Simulation summary

Within HISS, O-site vacancy in 5:1 In:Ge amorphous oxide (cation atomic ratio) (remark: a learned potential made the glass; not checked against measurements; some of its traps are shallow in r2SCAN, and may ionise in a larger cell; leaves out sites that trap nothing; at some sites another trap is over 1 eV lower) is found to have a std. dev. of the charge-state transition level ε(+2/0) over sites of 0.35 eV, a standard deviation of the (+2/0) charge transition level over sites, after any downhill hop in each charge state of 0.44 eV and a standard deviation among sites of the +2/0 charge transition level, both charge states confined to one site of 0.40 eV. an O vacancy in amorphous In-Ga-Sn oxide (In:Ga:Sn = 4:1:1) was studied in HSE06 (relaxed in HSE06) (remark: a learned potential made the glass; not checked against measurements; the RPA puts such levels lower in energy; leaves out sites that trap nothing; some of its traps are shallow in r2SCAN, and may ionise in a larger cell), where its std. dev. of the charge-state transition level ε(+2/0) over sites equals 0.47 eV, its standard deviation of the (+2/0) charge transition level over sites, after any downhill hop in each charge state equals 0.48 eV and its standard deviation among sites of the +2/0 charge transition level, both charge states confined to one site equals 0.29 eV.